{"compound": "monoclinic Na2Am(CO3)(PO4)", "space_group": "P21/m", "method": "r2SCAN", "mean atomic volume [Å3/atom]": 14.1}
{"compound": "hexagonal DyIr3B2", "space_group": "P6/mmm", "method": "r2SCAN", "interband contribution to ε2 at 0.5 eV": 53, "interband contribution to ε2 at 0.75 eV": 42, "interband contribution to ε2 at 1 eV": 24, "interband contribution to ε2 at 1.25 eV": 21, "interband contribution to ε2 at 1.5 eV": 19, "interband contribution to ε2 at 2 eV": 18}
{"compound": "orthorhombic ZrTi3Sb2", "space_group": "Pmc21", "method": "r2SCAN", "zirconium 4d occupation number per atom": 3.4, "EF-referenced center of mass of the occupied Zr 4d partial DOS [eV]": -2.13, "titanium 3d occupation number per atom": 3.0, "EF-referenced center of mass of the occupied Ti 3d partial DOS [eV]": -1.52, "antimony 5s occupation number per atom": 1.5, "EF-referenced center of mass of the occupied Sb 5s partial DOS [eV]": -10.53}
{"compound": "tetragonal V4Mo3Mn", "space_group": "P4/mmm", "method": "r2SCAN", "volume scaling exponent of the magnetic moment": 3.14, "bulk modulus −V(∂P/∂V) [GPa]": 179}